## Ge(100)-(2×1), with one H on each dimer atom, after replacing 6.3 H per nm² by Br, 1.28 nm² cell
r²SCAN+rVV10 results
remark: this method missed its lab check on level shifts
highest occupied state of the slab's upper half relative to the vacuum level: -6.04 eV
LUMO level of the upper half of the slab relative to vacuum: -4.77 eV

## initially bare GaN(10-10), after adsorbing 8.1 H per nm², 0.99 nm² cell
r²SCAN+rVV10 results
highest occupied state of the slab's upper half relative to the vacuum level: -6.11 eV
LUMO level of the upper half of the slab relative to vacuum: -2.70 eV

## rearranged form of fluorinated α-Al2O3(1-102), with terminal F and bridging F, after adsorbing 3.3 HF per nm², 1.22 nm² cell
r²SCAN+rVV10 results
remark: a rebuilt layer, which a real surface needn't reach
highest occupied state of the slab's upper half relative to the vacuum level: -9.13 eV
LUMO level of the upper half of the slab relative to vacuum: -2.54 eV

## hydroxyl-terminated monoclinic ZrO2(001) with 7.5 bridging OH/nm², loaded with 7.5 HCl/nm², 1.07 nm² cell
r²SCAN+rVV10 results
remark: a rebuilt layer, which a real surface needn't reach
highest occupied state of the slab's upper half relative to the vacuum level: -7.53 eV
LUMO level of the upper half of the slab relative to vacuum: -3.97 eV

## AlN(10-10) with one OH on each top Al and one H on each top N, after adsorption of 6.5 HCl per nm², 0.93 nm² cell
r²SCAN+rVV10 results
remark: a rebuilt layer, which a real surface needn't reach; the starting surface has a lower form
highest occupied state of the slab's upper half relative to the vacuum level: -5.59 eV
LUMO level of the upper half of the slab relative to vacuum: -1.19 eV

## restructured a-Si3N4 bearing F and NH, with 0.9 HF nm⁻² adsorbed, 1.16 nm² cell
HSE06//r²SCAN+rVV10 results
remark: a rebuilt layer, which a real surface needn't reach; one patch of a glass that a learned potential made
highest occupied state of the slab's upper half relative to the vacuum level: -7.16 eV
LUMO level of the upper half of the slab relative to vacuum: -1.84 eV